Calculated properties

compound & symmetry & experimental value & method & result \\
\hline
hafnium germanate & I41/amd, tetragonal & - & HSE06 & calculated direct band gap 6.26 eV \\
ordered In0.5Al0.5TeI0.5Br0.5 & P3m1, trigonal & - & HSE06 & calculated direct band gap 2.22 eV; calculated Eg (with SOC) 1.71 eV \\
wurtzite-derived zinc silicon nitride & - & - & HSE06 & calculated direct band gap 5.16 eV \\
beta-zinc diphosphate & - & Zn2P2O7 (α, C2/c): density = 4.1 g/cm³ (directly measured density) & HSE06 & calculated direct band gap 6.46 eV; calculated density 4.23 g cm⁻³; energy above the convex hull of competing phases 29 meV/atom \\